* Sr2Rh6P5 (I4/mmm): DFT-r2SCAN crystallographic density D_x 6.96 g/cm³, decomposition energy (negative if stable) 33 meV/atom, cohesive energy (E_coh) 5.10 eV atom⁻¹, electronic density of states at the Fermi level N(E_F) 0.40 per eV per atom
* ThCr2Si2-type SmCo2P2(102) surface: DFT-r2SCAN surface energy γ 1.43 J m⁻²
* tetragonal LaAu2AlGe (#129): DFT-r2SCAN heat of formation -0.79 eV atom⁻¹
* orthorhombic Mg3ScO4 (#65): DFT-r2SCAN net magnetization 0.00 Bohr magnetons per atom
* CdInCrS4 (Imma): r2SCAN, with PBEsol+U's ε∞ static k value 13.1
* Mg2VO4 (I41/amd): DFT-HSE06 volume per atom 10.3 A^3/atom
* tetragonal La2PbO (#129): DFT-HSE06 volume per atom 26.8 A^3/atom
* monoclinic La3B2N5 (#14): DFT-r2SCAN crystallographic density D_x 6.16 g/cm³, decomposition energy (negative if stable) -15 meV/atom, cohesive energy (E_coh) 6.39 eV atom⁻¹ [observed: La3B2N5 (monoclinic): density 6.162 g/cm³ (X-ray density)]